Calculated properties

formula	space group	system	theory	remark	energy of substitution [eV]
delta-Cr	-	$\mathrm{Na_{Cr}}$ (12-fold site), substituted fraction x = 1/32	N12	doubtful: it includes the strain energy of another functional's geometry	5.03
intermetallic Y$_{4}$CuSn$_{8}$	Pmm2, #25	$\mathrm{Lu_{Y}}$ (site 2 of 4), substituted fraction x = 1/8	r2SCAN+rVV10+SOC	doubtful: it includes the strain energy of another functional's geometry	0.43
intermetallic CaNiGa$_{6}$	P4/mmm, #123	$\mathrm{In_{Ga}}$ (9-fold site), substituted fraction x = 1/24	BEEF-vdW	doubtful: it includes the strain energy of another functional's geometry	0.45
rhombohedral BiAlO$_{3}$	R3c, #161	$\mathrm{Au_{Al}}$, substituted fraction x = 1/8	r2SCAN+D3(BJ)	-	10.65
BaLa$_{2}$Te$_{4}$ (barium lanthanum telluride)	Cmcm, #63	$\mathrm{Sb_{Te}}$ (next to 2 Ba and 2 La), substituted fraction x = 1/16	MACE-MPA-0 (machine-learned potential)	-	2.00
intermetallic Mg$_{3}$HfIn$_{4}$	C2/m, #12	$\mathrm{Pb_{Mg}}$ (next to 4 Hf and 8 In), substituted fraction x = 1/12	r2SCAN	-	0.66
Cd3Se2Te	Fdd2	S substituting for Se (site 2 of 3), 1 in 8	HSE06	doubtful: it includes the strain energy of another functional's geometry	0.07
intermetallic La$_{2}$AgCu$_{3}$Al$_{4}$	P$\bar{4}$m2, #115	$\mathrm{Pt_{Ag}}$, substituted fraction x = 1/4	PBEsol	-	-1.74
Zr8C5N3	R-3m	B substituting for N, 1 in 6	r2SCAN	-	2.92
PbSe$_{2}$ (lead selenide)	I4/mcm, #140	$\mathrm{P_{Se}}$, substituted fraction x = 1/16	HSE06	doubtful	1.24
Nb$_{2}$AlC MAX phase	-	$\mathrm{La_{Nb}}$, substituted fraction x = 1/16	PBEsol	-	3.04
Zr$_{3}$GeO$_{8}$	I$\bar{4}$2m, #121	$\mathrm{Ag_{Ge}}$, substituted fraction x = 1/4	r2SCAN+rVV10	-	8.29